Computed values

HSE06//r2SCAN+rVV10 predicts that the reaction HCl(g) → HCl(surface, split or whole) on restructured clean m-HfO2(001) after adsorption of 5.7 HCl molecules per nm² (1.05 nm² supercell) (remark: not checked against measurements; a rebuilt layer, which a real surface needn't reach) has an average ΔE of reaction over the coverage range from zero to the present coverage of -1.40 eV and a mean differential reaction energy over the coverage step from 2.8 per nm² to this coverage of -0.99 eV.
HSE06//r2SCAN+rVV10 gives the reaction H(surface) + HF(g) → F(surface) + H2(g) on F-exchanged Si(111):H (one H per top Si atom) with 0.9 H per nm² converted to F (1.15 nm² supercell) (remark: r2SCAN+rVV10 missed its lab check on metals) an average ΔE of reaction over the coverage range from zero to the present coverage of -0.83 eV.
r2SCAN+rVV10 predicts that the reaction NH2(surface) + 1/2 Br2(g) → Br(surface) + 1/2 N2(g) + H2(g) on AlN(0001) (initially 0.75 ML NH2 + 0.25 ML NH3 filling the Al top sites) with 1.0 Br atoms per nm² in place of NH2 (1.00 nm² supercell) (remark: not checked against measurements; the polar slab has an unscreened field) has an average ΔE of reaction over the coverage range from zero to the present coverage of -0.46 eV.
RPBE//r2SCAN+rVV10 predicts that the reaction HF(g) → F(surface) + 1/2 H2(g) on initially unpassivated molybdenum (110) surface with fluorine adsorbed to an areal density of 3.6 atoms/nm² (0.84 nm² supercell) (remark: r2SCAN+rVV10 missed its lab check) has an average ΔE of reaction over the coverage range from zero to the present coverage of -0.99 eV.
RPBE//r2SCAN+rVV10 gives the reaction 1/2 Cl2(g) → Cl(surface) on initially unpassivated copper (100) surface with chlorine adsorbed to an areal density of 15.8 atoms/nm² (1.01 nm² supercell) (remark: r2SCAN+rVV10 missed its lab check; a rebuilt layer, which a real surface needn't reach) an average ΔE of reaction over the coverage range from zero to the present coverage of -1.07 eV and a mean differential reaction energy over the coverage step from 11.8 per nm² to this coverage of -0.63 eV.
r2SCAN+rVV10 predicts that the reaction 1/2 N2(g) → N(surface) on initially unpassivated aluminum (110) surface with nitrogen adsorbed to an areal density of 13.3 atoms/nm² (0.90 nm² supercell) (remark: this method missed its lab check; a rebuilt layer, which a real surface needn't reach) has an average ΔE of reaction over the coverage range from zero to the present coverage of -2.35 eV and a mean differential reaction energy over the coverage step from 8.9 per nm² to this coverage of -3.03 eV.
RPBE//r2SCAN+rVV10 predicts that the reaction OH(surface) + HCl(g) → Cl(surface) + H2O(g) on β-Si3N4(0001) with 6.0 OH and 6.0 NH per nm², in which Cl has replaced 0.7 OH per nm² (1.50 nm² supercell) (remark: not checked against measurements; the starting surface has a lower form) has an average ΔE of reaction over the coverage range from zero to the present coverage of 0.29 eV.
RPBE//r2SCAN+rVV10 gives the reaction O(surface) + F2(g) → 2 F(surface) + 1/2 O2(g) on initially bare anatase TiO2(101), after replacing 1.7 O per nm² by 2 F each (1.16 nm² cell) (remark: not checked against measurements) an average ΔE of reaction over the coverage range from zero to the present coverage of -4.10 eV.
HSE06//r2SCAN+rVV10 gives the reaction 1/2 F2(g) → F(surface) on initially bare Si0.5Ge0.5(100), with buckled dimers (p(2×2)), after adsorbing 1.6 F per nm² (1.23 nm² cell) (remark: r2SCAN+rVV10 missed its lab check on metals; one random arrangement of the alloy) an average ΔE of reaction over the coverage range from zero to the present coverage of -4.51 eV.
RPBE//r2SCAN+rVV10 gives the reaction HF(g) → HF(surface, split or whole) on reconstruction of the F-bearing fluorinated (10-10) face of hexagonal wurtzite ZnO, after HF adsorption (1.5 molecules nm⁻²) (1.34 nm² supercell) (remark: not checked against measurements; a rebuilt layer, which a real surface needn't reach) an average ΔE of reaction over the coverage range from zero to the present coverage of -0.73 eV and a mean differential reaction energy over the coverage step from 0.7 per nm² to this coverage of -0.92 eV.
rev-vdW-DF2//r2SCAN+rVV10 predicts that the reaction O(surface) + Cl2(g) → 2 Cl(surface) + 1/2 O2(g) on initially bare α-Al2O3(0001) with 5.1 × 10¹⁴ O atoms/cm² each replaced by 2 Cl (1.37 nm² supercell) (remark: not checked against measurements; a rebuilt layer, which a real surface needn't reach) has an average ΔE of reaction over the coverage range from zero to the present coverage of -0.15 eV.